r2SCAN+rVV10 gives a-Ge<sub>38</sub>Sb<sub>6</sub>Se<sub>27</sub>Te<sub>29</sub> (remark: a learned potential made the glass; this method failed its lab check; its conductivities tend to be low) a Allen-Feldman thermal conductivity (100 K) of 0.148 W/(m K), a Allen-Feldman thermal conductivity (150 K) of 0.156 W/(m K), a Allen-Feldman thermal conductivity (200 K) of 0.159 W/(m K), a Allen-Feldman thermal conductivity (250 K) of 0.160 W/(m K), a Allen-Feldman thermal conductivity (400 K) of 0.162 W/(m K) and a Allen-Feldman thermal conductivity (500 K) of 0.163 W/(m K).
r2SCAN+rVV10 gives amorphous Ge58Si42 oxide (remark: a learned potential made the glass) a density of 3.079 g/cm³, a Young's modulus of 53.086 GPa, a mean coordination of the cations of 4.025, a mean bond length of 1.695 Å and a formation energy of -2.237 eV/atom.
r2SCAN with HSE06's shift predicts that a-Nb<sub>0.84</sub>La<sub>0.16</sub>O<sub>2.34</sub> (remark: a learned potential made the glass) has a theoretical Tauc gap of 4.248 eV.
r2SCAN+rVV10 predicts that a-In<sub>20</sub>Sb<sub>48</sub>Se<sub>32</sub> (remark: a learned potential made the glass) has a density of 5.908 g/cm³, a Young's modulus of 32.529 GPa, a mean coordination of 3.280, a mean bond length of 2.803 Å and a formation energy of -0.174 eV/atom.
r2SCAN+rVV10 predicts that amorphous Si50La39P11 oxide (remark: a learned potential made the glass) has a harmonic heat capacity (100 K) of 0.208 J/(g K), a harmonic heat capacity (150 K) of 0.300 J/(g K), a harmonic heat capacity (200 K) of 0.371 J/(g K), a harmonic heat capacity (250 K) of 0.428 J/(g K), a harmonic heat capacity (300 K) of 0.474 J/(g K) and a harmonic heat capacity (400 K) of 0.541 J/(g K).
r2SCAN+rVV10 predicts that amorphous Hf60Si21Al19 oxide (remark: a learned potential made the glass; this method failed its lab check; its conductivities tend to be low) has a Allen-Feldman thermal conductivity (100 K) of 0.347 W/(m K), a Allen-Feldman thermal conductivity (150 K) of 0.483 W/(m K), a Allen-Feldman thermal conductivity (200 K) of 0.588 W/(m K), a Allen-Feldman thermal conductivity (250 K) of 0.667 W/(m K), a Allen-Feldman thermal conductivity (400 K) of 0.802 W/(m K) and a Allen-Feldman thermal conductivity (500 K) of 0.847 W/(m K).
r2SCAN+rVV10 gives a-As<sub>29</sub>Te<sub>71</sub> (remark: a learned potential made the glass; this method failed its lab check; its conductivities tend to be low) a Allen-Feldman thermal conductivity (100 K) of 0.126 W/(m K), a Allen-Feldman thermal conductivity (150 K) of 0.130 W/(m K), a Allen-Feldman thermal conductivity (200 K) of 0.131 W/(m K), a Allen-Feldman thermal conductivity (250 K) of 0.132 W/(m K), a Allen-Feldman thermal conductivity (400 K) of 0.133 W/(m K) and a Allen-Feldman thermal conductivity (500 K) of 0.133 W/(m K).
r2SCAN+rVV10 gives a-AlO<sub>x</sub>N<sub>y</sub> (O:N = 60:40) (remark: a learned potential made the glass; this method failed its lab check; its conductivities tend to be low) a Allen-Feldman thermal conductivity at 300 K of 1.57 W/(m K) and a thermal diffusivity at 300 K of 0.656 mm²/s.